## Zr3N2 (R-3c)
r2SCAN meta-GGA results
formation enthalpy: -1.6 eV atom⁻¹

## NaBiTe2 (Fd-3m), (311) surface
r2SCAN meta-GGA results
surface energy per unit area: 0.3 J m⁻²

## YZnGa2 (Cmcm)
r2SCAN meta-GGA results
incompressibility: 85 GPa

## orthorhombic FeMn<sub>3</sub>Ge<sub>2</sub> (Ibam, orthorhombic)
r2SCAN meta-GGA results
formation enthalpy: -0.2 eV atom⁻¹